Simulation summary

trigonal Hf3S4Se4Sn (P3m1), Sb_{S} center (site 2 of 4), substituted fraction x = 1/12 by rev-vdW-DF2 → substitution energy 3.1 eV